Simulation summary

Compound, Space group, Case, Theory, Remark, Result
TiRu, Pm3̄m, "vacancy-assisted Fe migration, Ti sublattice, paired with V_Ti, rich limits at the elemental references or the onset of spontaneous vacancy formation, other compounds not considered", r2SCAN, this method missed its lab check; an upper bound; diffusion in real samples may be far faster, Ru-rich activation energy for diffusion via equilibrium vacancies 4.95 eV; Ti-rich activation energy for diffusion via equilibrium vacancies 6.64 eV
NbN, P-6m2, "Ir migration by the vacancy mechanism, on Nb's site, paired with a vacancy of Nb, rich limits set by the pure elements or spontaneous vacancies, ignoring other compounds", RPBE on r2SCAN geometries, the same calculation in r2SCAN missed its lab check; diffusion in real samples may be far faster, Nb-rich activation energy for diffusion via equilibrium vacancies 4.91 eV; N-rich activation energy for diffusion via equilibrium vacancies 3.00 eV
TaN, P6̄m2, "vacancy-assisted Cd migration, Ta sublattice, paired with V_Ta, rich limits at the elemental references or the onset of spontaneous vacancy formation, other compounds not considered", PBEsol on r2SCAN geometries, the same calculation in r2SCAN missed its lab check; diffusion in real samples may be far faster, Ta-rich activation energy for diffusion via equilibrium vacancies 6.55 eV; N-rich activation energy for diffusion via equilibrium vacancies 3.88 eV
AlOs, Pm3̄m, "vacancy-assisted Na migration, Os sublattice, paired with V_Os, rich limits at the elemental references or the onset of spontaneous vacancy formation, other compounds not considered", RPBE on r2SCAN geometries, the same calculation in r2SCAN missed its lab check; an upper bound; diffusion in real samples may be far faster, Os-rich activation energy for diffusion via equilibrium vacancies 3.68 eV; Al-rich activation energy for diffusion via equilibrium vacancies 2.95 eV
ZrN, Fm3̄m, "vacancy-assisted Y migration, Zr sublattice, paired with V_Zr, rich limits at the elemental references or the onset of spontaneous vacancy formation, other compounds not considered", r2SCAN, this method missed its lab check; diffusion in real samples may be far faster, Zr-rich activation energy for diffusion via equilibrium vacancies 6.57 eV; N-rich activation energy for diffusion via equilibrium vacancies 4.35 eV
ZrC, Fm3̄m, "vacancy-assisted Cd migration, Zr sublattice, paired with V_Zr, rich limits at the elemental references or the onset of spontaneous vacancy formation, other compounds not considered", PBEsol on r2SCAN geometries, the same calculation in r2SCAN missed its lab check; an upper bound; a lower path may be missing; diffusion in real samples may be far faster, Zr-rich activation energy for diffusion via equilibrium vacancies 9.20 eV; C-rich activation energy for diffusion via equilibrium vacancies 8.23 eV
ZrB₂, P6/mmm, "vacancy-assisted Si migration, Zr sublattice, paired with V_Zr, rich limits at the elemental references or the onset of spontaneous vacancy formation, other compounds not considered", PBEsol on r2SCAN geometries, the same calculation in r2SCAN missed its lab check; may not be converged with the cell's size; diffusion in real samples may be far faster, Zr-rich activation energy for diffusion via equilibrium vacancies 9.34 eV; B-rich activation energy for diffusion via equilibrium vacancies 6.09 eV
AlTi₂C, P6₃/mmc, "vacancy-assisted K migration, replacing aluminum, with an aluminum-site vacancy as its partner", r2SCAN, this method missed its lab check; a structure wasn't relaxed in its final electronic state; diffusion in real samples may be far faster, "activation energy of diffusion with equilibrium vacancies, referenced to bulk Al 3.53 eV"